According to LAK on r2SCAN geometries, the 48 Ga atoms in indium gallium oxide (amorphous, 1 In per 2 Ga) (defect-free, quenched sample 4) (remark: such values missed their lab check; a learned potential made the glass) has an average absolute nuclear quadrupole coupling constant C_Q of ⁷¹Ga across all sites of 16.9 MHz, an average absolute ⁷¹Ga NQCC (C_Q) across the 26 sites bonded to 4 O atoms of 18.5 MHz, an average absolute ⁷¹Ga NQCC (C_Q) across the 19 sites bonded to 5 O atoms of 15.8 MHz and an average absolute ⁷¹Ga NQCC (C_Q) across the 3 sites bonded to 6 O atoms of 9.5 MHz.